| Formula | Space group | Functional | Result |
|---|---|---|---|
| La₆Au₅Ga | Immm | r2SCAN meta-GGA | N(E_F) with SOC 0.69 per eV per atom |
| Ca2IrPtSn4 | Amm2 | r2SCAN meta-GGA | N(E_F) with SOC 0.33 per eV per atom |
| Ra₂OsO₄ | I4/mmm | r2SCAN meta-GGA | N(E_F) with SOC 0.19 per eV per atom |
| ScZrW₄ | F4̄3m | r2SCAN meta-GGA | N(E_F) with SOC 0.57 per eV per atom; cohesive energy per atom with spin-orbit coupling (SOC) 6.69 eV per atom |
| Ba5AlI5 | C2/m | r²SCAN+rVV10 | N(E_F) with SOC 0.27 per eV per atom |
| Nb₂MoSn | P4₂/mmc | r2SCAN meta-GGA | N(E_F) with SOC 0.46 per eV per atom |
| Sc₄CoPt₂Zn | R3̄m | r2SCAN meta-GGA | N(E_F) with SOC 0.39 per eV per atom; cohesive energy per atom with spin-orbit coupling (SOC) 4.92 eV per atom |
| CoRh₂Ir | Cm | r2SCAN meta-GGA | N(E_F) with SOC 0.98 per eV per atom; cohesive energy per atom with spin-orbit coupling (SOC) 5.38 eV per atom |
| CaMgPtIn | Amm2 | r2SCAN meta-GGA | N(E_F) with SOC 0.36 per eV per atom |
| ScMgInSn | Pmmm | r2SCAN meta-GGA | N(E_F) with SOC 0.44 per eV per atom |
| FeAuCl₅ | P1̄ | r²SCAN+U+rVV10 | N(E_F) with SOC 0.04 per eV per atom |
| MnPdAuIn | F4̄3m | r2SCAN meta-GGA | N(E_F) with SOC 0.36 per eV per atom |
| HfTa₂AlC₂ | P6₃/mmc | r2SCAN meta-GGA | N(E_F) with SOC 0.24 per eV per atom; cohesive energy per atom with spin-orbit coupling (SOC) 7.41 eV per atom |
| TmHg | Pm-3m | r2SCAN meta-GGA | N(E_F) with SOC 0.58 per eV per atom |
| MgPd₅Au₂ | Pbam | r2SCAN meta-GGA | N(E_F) with SOC 0.67 per eV per atom |
| TiAs₂Te₆ | C2/m | r²SCAN+rVV10 | N(E_F) with SOC 0.47 per eV per atom |